DFT results

We ran PET-OMat-S (machine-learned potential) on monoclinic Fe7 Hf2 [No. 12] and found that its E<sub>form</sub> is -0.19 eV atom⁻¹. We ran DFT-PBEsol on triclinic Ag6 Au2 Mn1 [No. 2] and found that its E<sub>form</sub> is 0.02 eV atom⁻¹. We ran SCAN+rVV10 on Ba2GaO4 [I4/mmm] and found that its E<sub>form</sub> is -2.49 eV atom⁻¹. When Fe<sub>7</sub>Mo<sub>6</sub> μ phase is calculated with DFT-r2SCAN (remark: doubtful: it includes the strain energy of another functional's geometry), the E<sub>form</sub> is 0.19 eV atom⁻¹. When CuZrN2 [P3m1] is calculated with vdW-DF3-opt1, the E<sub>form</sub> is -0.74 eV atom⁻¹. When tetragonal Fe1 P1 Pd1 [No. 129] is calculated with DFT-PBEsol, the E<sub>form</sub> is -0.60 eV atom⁻¹. We ran PET-OMat-S (machine-learned potential) on Mn3Al2Sn [Cmmm] and found that its E<sub>form</sub> is -0.11 eV atom⁻¹. When rhombohedral Au1 Co1 S2 [No. 166] is calculated with DFT-r2SCAN, the E<sub>form</sub> is -0.46 eV atom⁻¹. We ran DFT-PBEsol on tetragonal As3 Pd4 Sr2 [No. 119] and found that its E<sub>form</sub> is -0.81 eV atom⁻¹. When B6PAs3Sb2 [P3m1] is calculated with PET-OMat-S (machine-learned potential), the E<sub>form</sub> is 0.14 eV atom⁻¹. We ran PET-OMat-S (machine-learned potential) on orthorhombic Li3 Sn1 Sr4 [No. 25] and found that its E<sub>form</sub> is -0.18 eV atom⁻¹. We ran WC on trigonal Ni1 Pt2 [No. 164] and found that its E<sub>form</sub> is -0.04 eV atom⁻¹. When rhombohedral Ni1 O3 Zr1 [No. 148] is calculated with vdW-DF-cx (remark: doubtful: it includes the strain energy of another functional's geometry), the E<sub>form</sub> is -2.36 eV atom⁻¹. When orthorhombic S1 Se3 Zn4 [No. 31] is calculated with DFT-r2SCAN, the E<sub>form</sub> is -0.87 eV atom⁻¹. When sulvanite-type Cu<sub>3</sub>TaS<sub>4</sub> is calculated with DFT-PBEsol, the E<sub>form</sub> is -0.63 eV atom⁻¹. When rhombohedral Hf1 Lu1 N2 [No. 166] is calculated with PET-OMat-S (machine-learned potential), the E<sub>form</sub> is -1.92 eV atom⁻¹. We ran DFT-r2SCAN on monoclinic C<sub>3</sub>H<sub>9</sub>Br<sub>2</sub>ISe [No. 15] and found that its E<sub>form</sub> is -0.25 eV atom⁻¹. We ran DFT-PBEsol on rhombohedral Cl6 La1 Li2 Rb1 [No. 148] and found that its E<sub>form</sub> is -2.11 eV atom⁻¹. We ran DFT-PBEsol on tetragonal Co1 Ge2 Ni3 [No. 99] and found that its E<sub>form</sub> is -0.27 eV atom⁻¹. When Nb2Hf2C3 [R3m] is calculated with DFT-PBEsol, the E<sub>form</sub> is -0.76 eV atom⁻¹. When orthorhombic Ga1 In1 Na2 S4 [No. 38] is calculated with DFT-PBEsol, the E<sub>form</sub> is -0.86 eV atom⁻¹. We ran PET-OMat-S (machine-learned potential) on orthorhombic Bi1 Ca2 In1 S5 [No. 36] and found that its E<sub>form</sub> is -1.15 eV atom⁻¹. When monoclinic Al3 In2 N7 Sc2 [No. 8] is calculated with DFT (LDA) (remark: doubtful: it includes the strain energy of another functional's geometry), the E<sub>form</sub> is -1.42 eV atom⁻¹. When rhombohedral As4 Ga6 In1 P3 [No. 160] is calculated with PET-OMAD-S+D3(BJ) (machine-learned potential), the E<sub>form</sub> is -0.27 eV atom⁻¹. When rhombohedral Ag3 In1 Se2 [No. 155] is calculated with DFT (LDA), the E<sub>form</sub> is -0.01 eV atom⁻¹. We ran PET-OMat-S (machine-learned potential) on La5OsSe4 [I4/m] and found that its E<sub>form</sub> is -1.61 eV atom⁻¹. We ran SevenNet-l3i5 (machine-learned potential) on tetragonal B2 Mg1 Te4 [No. 87] and found that its E<sub>form</sub> is 0.09 eV atom⁻¹. We ran revTPSS on hexagonal Ag1 Cu7 [No. 187] (remark: doubtful: it includes the strain energy of another functional's geometry) and found that its E<sub>form</sub> is 0.33 eV atom⁻¹. When ε-Co<sub>3</sub>N (spins ferromagnetic) is calculated with RPA@PBEsol (remark: doubtful: it includes the strain energy of another functional's geometry), the E<sub>form</sub> is 0.20 eV atom⁻¹. We ran DFT-r2SCAN on V6GaIr [Pm-3] and found that its E<sub>form</sub> is -0.41 eV atom⁻¹. We ran DFT-PBEsol on cubic Co1 H6 Rb3 [No. 225] and found that its E<sub>form</sub> is -0.25 eV atom⁻¹. When monoclinic Ag7 Al3 [No. 12] is calculated with PET-MAD-S 1.6 (machine-learned potential), the E<sub>form</sub> is -0.02 eV atom⁻¹.